| Compound | Space group | Case | Functional | Remark | Result |
|---|---|---|---|---|---|
| monoclinic GeNb2Te4 | #14 | point defect V_Nb, at (0.14, 0.71, 0.75) on a 4e lattice site | DFT-HSE06 | further charges may be stable | (-/0) defect level above the top of the valence band 0.03 eV; (-/0) defect level below the bottom of the conduction band 0.21 eV |
| monoclinic Ta2O3(TeO3)2 | #14 | point defect V_Te, at (0.13, 0.64, 0.82) on a 4e lattice site | r2SCAN with HSE06 band edges | - | (+/2+) defect level above the top of the valence band 0.91 eV; (+/2+) defect level below the bottom of the conduction band 3.76 eV; (0/+) defect level above the top of the valence band 1.61 eV; (0/+) defect level below the bottom of the conduction band 3.06 eV; (4-/0) defect level above the top of the valence band 2.24 eV; (4-/0) defect level below the bottom of the conduction band 2.43 eV |
| TmAgSe2 | P212121 | Fe on Tm's site | DD-RSH-CAM | 4f levels left out | (-/0) defect level above the top of the valence band 0.23 eV; (-/0) defect level below the bottom of the conduction band 2.06 eV |
| monoclinic Mg5CdO6 | #12 | point defect O_i | r2SCAN with HSE06 band edges | further charges may be stable | (-/0) defect level above the top of the valence band 3.37 eV; (-/0) defect level below the bottom of the conduction band 1.18 eV; (2-/-) defect level above the top of the valence band 3.83 eV; (2-/-) defect level below the bottom of the conduction band 0.73 eV |
| θ-Al2O3 | C2/m | N on O's site next to Si on Al's site | DFT-HSE06 | - | (+/2+) defect level above the top of the valence band 0.48 eV; (+/2+) defect level below the bottom of the conduction band 6.09 eV; (0/+) defect level above the top of the valence band 1.65 eV; (0/+) defect level below the bottom of the conduction band 4.92 eV |
| monoclinic As2Se3 (arsenic(III) selenide) | #12 | point defect P_Se, Wyckoff site 4i, x = 0.27, y = 0, z = 0.33 | DFT-HSE06 | - | (-/+) defect level above the top of the valence band 0.35 eV; (-/+) defect level below the bottom of the conduction band 0.65 eV |
| cubic ordered GaAs0.25P0.75 | #215 | point defect V_P | r2SCAN with HSE06 band edges | - | (+/3+) defect level above the top of the valence band 0.07 eV; (+/3+) defect level below the bottom of the conduction band 1.87 eV; (-/+) defect level above the top of the valence band 0.76 eV; (-/+) defect level below the bottom of the conduction band 1.18 eV |
| Bi6MgO8(SO4)2 | C2 | Sn on Bi's site, site 4c at 0.15 0.51 0.65 | r2SCAN with HSE06 band edges | - | (0/+) defect level above the top of the valence band 1.39 eV; (0/+) defect level below the bottom of the conduction band 2.92 eV; (-/0) defect level above the top of the valence band 2.00 eV; (-/0) defect level below the bottom of the conduction band 2.30 eV |